Simulation summary

We ran DFT-HSE06 on Ag2HgSiS3Se(0 1 0) surface [Cm, No. 8] (d_slab = 7.9 Å) and found that its VBM depth below vacuum is 6.69 eV. When NaRaIrH6 [F-43m, No. 216] is calculated with DFT-PBEsol, the calculated minimum direct band gap is 3.166 eV. We ran SOGGA on a Mo_Nb center in NbRu3Si2 [P4/mmm, No. 123] (1 of 4 replaced) (remark: doubtful: it includes the strain energy of another functional's geometry) and found that its substitution energy is 0.43 eV. When Ba4Te3Se [Im-3m] is calculated with WC, the me* is 0.25 m_0. When CuNi3Al6 [Amm2, No. 38] is calculated with DFT-r2SCAN, the mean Cu–neighbor distance (8 nearest neighbors) is 2.524 angstrom. When a Hf_Al center in chalcopyrite silver aluminum ditelluride (1 of 10 replaced) is calculated with DFT-PBEsol (remark: doubtful: the moment doesn't fit the electron count, so bands are partly filled on this k-mesh), the total magnetization of the cell is 0.782 Bohr magnetons and the maximum local spin moment is 0.370 Bohr magnetons. When a Pb_Al center (site 1 of 3) in Ca2MgAu3Al4 [C222, No. 21] (1 of 12 replaced) is calculated with DFT-PBEsol (remark: doubtful: it relaxed to a cell whose proportions differ from the given one's by over 8%), the N(E) within ~0.4 eV of EF is 0.487 states/eV per atom. We ran DFT-HSE06 on Si4Ge3Sn [Cm] and found that its calculated energy gap is 0.40 eV. We ran DFT-HSE06 on Sr2Pd4CuSn3 [P-4m2, No. 115] and found that its N(E) within ~0.4 eV of EF is 0.431 states/eV per atom. We ran vdW-DF2 on an Ag_Au center (next to 8 Au and 6 Mg) in Mg2Au4Sn [C2/m, No. 12] (1 of 24 replaced) (remark: doubtful: it includes the strain energy of another functional's geometry) and found that its substitution energy is -0.09 eV. We ran DFT-r2SCAN on Hf2Ga2Al(1 0 0) surface [Fdd2, No. 43] (d_slab = 11.6 Å) and found that its mean nearest-neighbour distance is 2.644 angstrom, its distance between the top and bottom atomic planes of the slab is 10.83 angstrom and its shortest interatomic distance d_min is 2.513 angstrom. When a P_Se center (5-fold site) in SrYAgSe3 [Cmcm, No. 63] (1 of 18 replaced) is calculated with DFT-r2SCAN, the calculated largest energy gap near the Fermi level is 1.652 eV and the calculated highest occupied to lowest unoccupied eigenvalue gap is 0.000 eV. When Ta2CrS5Se [Cm, No. 8] is calculated with DFT-r2SCAN, the N(E) within ~0.2 eV of EF is 0.357 states/eV per atom, the degree of spin polarisation around EF is -100 % and the maximum local spin moment is 2.256 Bohr magnetons. When ZrTaIr2 [P4/mmm, No. 123] is calculated with DFT-PBEsol (remark: without LO-TO splitting), the highest-frequency Γ mode without LO–TO splitting is 201 cm^-1. We ran HSE12s on Ca2AgGaN(0 0 1) surface [P21/m, No. 11] (d_slab = 22.1 Å) (remark: doubtful: it includes the strain energy of another functional's geometry) and found that its surface energy σ is 0.54 J m⁻². We ran DFT-r2SCAN on a neutral Ni_i center in EuGe2-type barium silicide (Si-rich environment, 54 atoms per supercell) and found that its ΔEf is 0.81 eV. We ran r²SCAN+rVV10 on a neutral Va_Ti center (12-fold site) in Ti6CoS2 [P31m, No. 157] (27-atom simulation cell) and found that its N(E) within ~0.4 eV of EF is 0.753 states/eV per atom. When Y2LuNi3In3 [Amm2] is calculated with DFT-r2SCAN, the calculated density is 8.174 g cm⁻³, the mean nearest-neighbour distance is 2.766 angstrom, the lattice parameter a is 3.736 angstrom, the b-axis length is 12.81 angstrom, the unit-cell edge length c is 7.413 angstrom and the mean Y–neighbor distance (11 nearest neighbors) is 3.091 angstrom. We ran DFT-PBEsol on a neutral Va_Ca center (site 1 of 2) in calcium difluoride [P-62m, No. 189] (F-rich environment, 27 atoms per supercell) and found that its ΔEf is 2.13 eV. When LiCo6Ge6(10-11) surface [P6/mmm, No. 191] (d_slab = 3.7 Å) is calculated with DFT-PBEsol, the N(E) within ~0.2 eV of EF is 1.055 states/eV per atom. We ran DFT-PBEsol on a neutral Hf-on-V antisite (4-fold site) in HfV6P4 [P-6m2] (33-atom cell, from the pure elements) and found that its ΔEf is 1.13 eV. When a neutral Y_In center in Y2InP [R-3m, No. 166] (vs. pure elements, 28 atoms/cell) is calculated with DFT-HSE06 (remark: doubtful: it includes the strain energy of another functional's geometry), the ΔEf is 1.93 eV. When a neutral Va_Au center in Ba5RhAu2 [Pbam, No. 55] (32-atom simulation cell) is calculated with DFT-r2SCAN, the N(E) within ~0.4 eV of EF is 0.702 states/eV per atom. When CoNi4Cu2 [C2/m, No. 12] is calculated with EAM (force field), the atomic volume is 11.2 Å^3/atom. When a 2D sheet of Ca3Cu2O4Br2 [I4/mmm, No. 139] (2-layer) is calculated with HSE06+D3(BJ), the N(E) within ~0.2 eV of EF is 0.110 states/eV per atom. We ran optPBE-vdW on MnAu2Ga(1 1 0) surface [Fm-3m, No. 225] (d_slab = 8.9 Å) (remark: doubtful: it includes the strain energy of another functional's geometry) and found that its surface energy σ is 0.78 J m⁻². We ran PET-OMat-S (machine-learned potential) on a neutral Va_Ga center in Y5Pd4Ga [P4/mmm, No. 123] (vs. pure elements, 40 atoms/cell) and found that its ΔEf is 1.54 eV. When D019 WIr3 is calculated with SOGGA, the N(E) within ~0.4 eV of EF is 0.556 states/eV per atom. We ran DFT-HSE06 on the (100) surface of LaZnPO [P4/nmm] (10.0 Å film) and found that its mean nearest-neighbour distance is 2.349 angstrom, its distance between the top and bottom atomic planes of the slab is 8.114 angstrom and its shortest interatomic distance d_min is 2.240 angstrom. When Zr2TaNb2Fe [C2/m, No. 12] is calculated with DFT-r2SCAN, the N(E) within ~0.4 eV of EF is 0.829 states/eV per atom and the mixing energy relative to Zr2Nb3Fe and Zr2Ta3Fe in the R-3m structure is 0.673 meV per atom. When Mo12IrNiAl2 [Pmm2, No. 25] is calculated with DFT-HSE06 (remark: doubtful: the average over energy may be far from the value at the Fermi level itself, and can even change the other way), the N(E) within ~0.4 eV of EF is 0.615 states/eV per atom. We ran r²SCAN-L on an As_Si center (site 2 of 2) in Ca2AgSi3 [Fmmm, No. 69] (1 of 12 replaced) and found that its N(E) within ~0.4 eV of EF is 0.247 states/eV per atom.